Relaxed structures from a DFT study of Bi on Ge's site next to C on Ge's site in Ge (Fd-3m)

They can include metastable forms and reference structures, such as a clean host or a free molecule. Learned potentials proposed many of the starting structures, and made any amorphous part.

A periodic cell (BiCGe214, net moment 1 μB), relaxed in HSE06:
216
Lattice="-16.9712 0.0001 0 -0.0001 16.9732 0 0 0 -16.9735" pbc="T T T"
Ge -1.835 9.304 -16.377
Ge -16.374 11.736 -16.377
Ge -16.266 0.7 -16.269
Ge -10.619 0.687 -16.27
Ge -4.945 0.703 -16.267
Ge -13.428 3.525 -16.262
Ge -7.757 3.549 -16.27
Ge -2.115 3.537 -16.265
Ge -10.595 6.357 -16.262
Ge -4.886 6.428 -16.277
Ge -7.771 9.196 -16.269
Ge -10.608 12.017 -16.265
Ge -4.954 12.025 -16.251
Ge -13.498 14.788 -16.277
Ge -7.775 14.846 -16.267
Ge -2.124 14.856 -16.251
Ge -16.24 6.34 -16.242
Ge -13.41 9.17 -16.242
Ge -6.358 2.121 -14.854
Ge -0.704 2.118 -14.852
Ge -3.526 4.962 -14.858
Ge -6.346 7.787 -14.86
Ge -9.189 10.606 -14.851
Ge -3.427 10.612 -14.938
Ge -0.711 13.329 -14.939
Ge -12.032 13.428 -14.858
Ge -14.857 16.248 -14.86
Ge -9.192 16.26 -14.855
Ge -12.017 2.108 -14.85
Ge -14.833 4.927 -14.835
Ge -9.179 4.947 -14.85
Ge -11.997 7.763 -14.835
Ge -0.669 7.776 -14.849
Ge -14.846 10.571 -14.849
Ge -6.37 13.432 -14.838
Ge -3.53 16.272 -14.838
Ge -4.886 9.205 -13.5
Ge -16.275 14.788 -13.5
Ge -13.439 0.693 -13.441
Ge -7.778 0.707 -13.443
Ge -2.118 0.71 -13.431
Ge -16.26 3.525 -13.43
Ge -10.601 3.531 -13.438
Ge -4.944 3.543 -13.446
Ge -13.425 6.355 -13.427
Ge -7.764 6.369 -13.441
Ge -2.113 6.375 -13.447
Ge -16.24 9.17 -13.413
Ge -10.595 9.19 -13.43
Ge -13.445 12.014 -13.447
Ge -7.781 12.019 -13.431
Ge -2.119 12.021 -13.433
Ge -10.614 14.846 -13.446
Ge -4.948 14.85 -13.435
Ge -6.328 10.604 -12.056
Ge -0.703 16.23 -12.056
Ge -14.848 2.108 -12.019
Ge -9.189 2.119 -12.023
Ge -3.531 2.13 -12.026
Ge -12.013 4.943 -12.015
Ge -6.358 4.952 -12.024
Ge -0.699 4.958 -12.03
Ge -14.833 7.763 -11.999
Ge -9.179 7.778 -12.019
Ge -3.526 7.786 -12.034
Ge -12.028 10.6 -12.03
Ge -0.699 10.6 -12.026
Ge -14.856 13.428 -12.034
Ge -9.201 13.433 -12.026
Ge -3.534 13.436 -12.021
Ge -12.022 16.26 -12.024
Ge -6.365 16.267 -12.027
Ge -16.268 0.687 -10.621
Ge -10.609 0.705 -10.61
Ge -4.951 0.714 -10.616
Ge -13.436 3.531 -10.603
Ge -7.776 3.538 -10.61
Ge -2.117 3.546 -10.618
Ge -16.26 6.358 -10.597
Ge -10.601 6.365 -10.603
Ge -4.944 6.373 -10.616
Ge -13.428 9.19 -10.597
Ge -7.758 9.198 -10.621
Ge -2.115 9.192 -10.609
Ge -16.262 12.017 -10.609
Ge -10.617 12.019 -10.618
Ge -4.947 12.02 -10.612
Ge -13.444 14.846 -10.616
Ge -2.119 14.849 -10.612
Ge -7.785 14.853 -10.616
Ge -12.021 2.119 -9.191
Ge -6.363 2.124 -9.196
Ge -0.702 2.132 -9.205
Ge -14.848 4.947 -9.181
Ge -9.189 4.95 -9.191
Ge -3.531 4.953 -9.202
Ge -12.017 7.778 -9.181
Ge -6.358 7.782 -9.194
Ge -0.704 7.779 -9.19
Ge -14.849 10.606 -9.19
Ge -9.203 10.604 -9.205
Ge -3.533 10.606 -9.196
Ge -12.024 13.433 -9.202
Ge -6.371 13.436 -9.205
Ge -0.704 13.435 -9.196
Ge -14.852 16.26 -9.194
Ge -9.195 16.265 -9.196
Ge -3.534 16.273 -9.205
Ge -13.441 0.707 -7.779
Ge -7.782 0.711 -7.783
Ge -2.122 0.724 -7.796
Ge -16.268 3.549 -7.759
Ge -10.609 3.538 -7.778
Ge -4.951 3.544 -7.786
Ge -13.439 6.369 -7.765
Ge -7.778 6.37 -7.779
Ge -2.118 6.359 -7.782
Ge -16.266 9.196 -7.772
Ge -10.619 9.198 -7.759
Ge -4.945 9.195 -7.776
Ge -13.429 12.019 -7.782
Ge -7.795 12.024 -7.796
Ge -2.119 12.021 -7.782
Ge -16.265 14.847 -7.776
Ge -10.615 14.853 -7.786
Ge -4.958 14.86 -7.796
Ge -14.852 2.122 -6.359
Ge -9.195 2.124 -6.364
Ge -3.534 2.133 -6.372
Ge -12.022 4.952 -6.359
Ge -6.365 4.954 -6.366
Ge -9.192 7.782 -6.359
Ge -3.53 7.766 -6.371
Ge -6.382 10.61 -6.383
Ge -0.71 10.612 -6.356
Ge -14.836 13.432 -6.371
Ge -9.204 13.436 -6.372
Ge -3.543 13.444 -6.388
Ge -12.025 16.267 -6.366
Ge -6.368 16.27 -6.369
Ge -0.709 16.284 -6.383
Ge -0.703 4.984 -6.329
Ge -14.857 7.787 -6.347
Ge -12.055 10.604 -6.329
Ge -10.615 0.714 -4.952
Ge -4.958 0.724 -4.959
Ge -7.785 3.544 -4.952
Ge -2.124 9.179 -4.955
Ge -16.249 12.025 -4.955
Ge -4.985 12.051 -4.986
Ge -7.795 14.86 -4.959
Ge -2.15 14.887 -4.986
Ge -16.264 0.704 -4.946
Ge -13.444 3.543 -4.945
Ge -2.119 3.54 -4.948
Ge -16.275 6.428 -4.887
Ge -10.614 6.373 -4.945
Ge -4.948 6.363 -4.949
Ge -13.498 9.205 -4.887
Ge -7.775 9.195 -4.945
Ge -10.61 12.02 -4.948
Ge -13.433 14.85 -4.949
Ge -3.626 10.562 -3.627
Ge -0.66 13.528 -3.627
Ge -12.024 2.13 -3.532
Ge -6.371 2.133 -3.535
Ge -0.704 2.124 -3.534
Ge -3.534 4.949 -3.535
Ge -14.856 4.962 -3.527
Ge -9.2 4.953 -3.532
Ge -12.032 7.786 -3.527
Ge -6.37 7.766 -3.531
Ge -9.194 10.606 -3.534
Ge -12.02 13.436 -3.535
Ge -6.387 13.444 -3.543
Ge -14.836 16.272 -3.531
Ge -9.204 16.273 -3.535
Ge -3.543 16.289 -3.543
Ge -0.711 7.866 -3.428
Ge -14.936 10.612 -3.428
Ge -4.985 14.887 -2.15
Ge -13.429 0.71 -2.118
Ge -7.794 0.724 -2.123
Ge -2.119 0.71 -2.12
Ge -16.262 3.537 -2.116
Ge -10.616 3.546 -2.118
Ge -4.947 3.54 -2.119
Ge -13.445 6.375 -2.113
Ge -7.781 6.359 -2.118
Ge -2.119 6.361 -2.12
Ge -10.608 9.192 -2.116
Ge -4.954 9.179 -2.124
Ge -13.431 12.021 -2.12
Ge -7.781 12.021 -2.12
Ge -10.61 14.849 -2.119
Ge -16.249 14.856 -2.124
Bi -1.93 11.831 -1.93
Ge -16.374 9.304 -1.835
Ge -14.849 2.118 -0.705
Ge -9.203 2.132 -0.703
Ge -3.533 2.124 -0.705
Ge -12.028 4.958 -0.699
Ge -6.328 4.984 -0.703
Ge -0.699 4.954 -0.699
Ge -14.846 7.776 -0.669
Ge -9.189 7.779 -0.705
Ge -3.427 7.866 -0.711
Ge -12.024 10.6 -0.699
Ge -6.355 10.612 -0.711
Ge -14.936 13.329 -0.711
Ge -9.194 13.435 -0.705
Ge -3.627 13.528 -0.661
Ge -12.055 16.23 -0.703
Ge -6.382 16.284 -0.709
Ge -0.71 16.257 -0.711
C -0.424 10.326 -0.425
